{"formula": "bare Si(100), with buckled dimers (p(2×2))", "case": "band of the antisymmetric deformation of CH3 bonded to Si (6 modes per cell) at the reacting site after the step SiMe3Cl → SiMe3* + Cl*, 1.2 nm² cell", "xc": "PBEsol", "remark": "not checked against measurements; the product may have lower forms; rough, from few k-points", "infrared intensity (per cell, summed over both in-plane directions) [km/mol]": 58}
{"formula": "methylated a-SiO2 representing SiOCH, with surface densities of 2.8 nm⁻² for Si-CH3 and 1.4 nm⁻² for OH", "case": "reaction O-H* + SiMe2(NMe2)2 → O-SiMe2(NMe2)* + HNMe2 (SiMe2(NMe2)2 = bis(dimethylamino)dimethylsilane), supercell area 1.45 nm², p_gas = 10 Pa", "xc": "transition-state theory on rev-vdW-DF2//r2SCAN+rVV10", "remark": "this method missed its lab check on sticking probabilities; one patch of a glass that a learned potential made; the slab may have a lower form", "log10 of the net rate per site in s⁻¹, ignoring competing reactions (150 °C)": -1.3, "log10 of the net rate per site in s⁻¹, ignoring competing reactions (250 °C)": -1.6, "log10 of the net rate per site in s⁻¹, ignoring competing reactions (350 °C)": -1.9, "log10 of the net rate per site in s⁻¹, ignoring competing reactions (450 °C)": -2.0}
{"formula": "amorphous Ta2O5 with 4.7 OH/nm²", "case": "reaction OH* + Hacac → acac* + H2O (Hacac = acetylacetone (enol)), cell footprint 1.27 nm²", "xc": "rev-vdW-DF2//r2SCAN+rVV10", "remark": "not checked against measurements; one patch of a glass that a learned potential made; the slab has a lower form", "reaction energy (from the separated reactants to the adsorbed products) [eV]": -0.93, "reaction energy (from the separated reactants to the separated products) [eV]": -0.75, "desorption energy of the gaseous product [eV]": 0.18}
{"formula": "CH3/CoAl(110), Al/Co-terminated surface", "case": "0.91 nm² of surface per periodic cell", "xc": "RPBE//rev-vdW-DF2", "remark": "not checked against measurements; a forced packing, past saturation", "mean adsorption energy per adsorbate (negative if bound) (13.2 per nm²) [eV]": -0.41}
{"formula": "wz-AlN with a cation-site Sc concentration of 33.3%", "case": "zero stress, one Al32Sc16N48 special quasirandom structure (SQS)", "xc": "r2SCAN+rVV10", "effective coordination number of Al": 4.0, "mean bond length of Al [Å]": 1.907, "effective coordination number of Sc": 4.0, "mean bond length of Sc [Å]": 2.074, "effective coordination number of N": 3.8, "mean bond length of N [Å]": 1.945}
{"formula": "perovskite SrHfO3 supercell of 8 formula units with 1 Sr replaced by Hf and another 1 Sr removed", "case": "energetically preferred among the configurations studied, mechanically free, space group No. 25 (Pmm2)", "xc": "PBEsol", "remark": "not checked against measurements", "lowest zone-center optical phonon (39-atom cell, no LO-TO splitting) [cm-1]": 46, "highest zone-center optical phonon (39-atom cell, no LO-TO splitting) [cm-1]": 828}
{"formula": "dissociative electron ionisation of isolated Mo(CO)(NH3) (products: Mo(NH3), CO⁺, 2 e⁻)", "xc": "PBE0-D3(BJ)//ωB97X-D3(BJ)", "remark": "not checked against measurements; a ground state's spin is unsure", "thermochemical threshold energy at 0 K [eV]": 15.47}
{"formula": "NiAl", "sg": "Pm-3m", "case": "dissolved Li, rich limits set by the pure elements or spontaneous vacancies, ignoring other compounds", "xc": "PBEsol on r2SCAN geometries", "remark": "the same calculation in r2SCAN missed its lab check; this route is in doubt", "equilibrium activation energy of diffusion by Ni vacancies, from its most stable site (Ni-rich) [eV]": 5.01, "equilibrium activation energy of diffusion by Al vacancies, from its most stable site (Ni-rich) [eV]": 2.96, "equilibrium activation energy of diffusion by Ni vacancies, from its most stable site (Al-rich) [eV]": 2.65, "equilibrium activation energy of diffusion by Al vacancies, from its most stable site (Al-rich) [eV]": 5.08}
{"formula": "interstitial H in amorphous In-Ga oxide (In:Ga = 3:1)", "xc": "HSE06 + transition-state theory with r2SCAN prefactors", "remark": "a learned potential made the glass; the activation energy is too high, to judge by measurements", "standard deviation over samples of the activation energy of the defect's diffusivity (charge +1, 100 to 400 °C) [eV]": 0.22}
{"formula": "a Si vacancy with added 3 H near the interface of SiO2 on the polar faces of 4H-SiC", "case": "3.2 Å into the 4H-SiC from interface 1, the Si face, (0001), of 4H-SiC against SiO2", "xc": "HISS", "remark": "one site in one model; one charge is only metastable; the same calculation in HSE06 missed its lab check", "transition level above valence band of 4H-SiC (+1/0) [eV]": -0.31}
{"formula": "CsCl-type LiAg", "sg": "Pm-3m, cubic", "case": "r2SCAN lattice parameters and atomic positions", "xc": "r2SCAN + spin-orbit coupling", "mean Fermi velocity [×10⁵ m/s]": 11.9}
{"formula": "4H-SiC (P63mc) doped with bismuth to 3.0×10²¹ cm⁻³ (6.25% of the carbon sites)", "case": "periodic supercell, dopant charge state q = 0, h site next to 4 Si, undoped r2SCAN cell parameters, site point group 3m, SOC not included", "xc": "LAK on r2SCAN geometries", "remark": "not checked against measurements; another form is close in energy, and other methods may prefer it; the valence band edge is ill-defined", "computed mean energy of the third-lowest majority-spin impurity band in the gap (above the valence band edge) [eV]": 1.81, "computed bottom of the third-lowest majority-spin impurity band in the gap (above the valence band edge) [eV]": 1.57, "computed top of the third-lowest majority-spin impurity band in the gap (above the valence band edge) [eV]": 2.32, "filling of the third-lowest majority-spin impurity band in the gap [%]": 80, "share on Bi of the third-lowest majority-spin impurity band in the gap [%]": 33, "share on Bi's neighbors of the third-lowest majority-spin impurity band in the gap [%]": 23}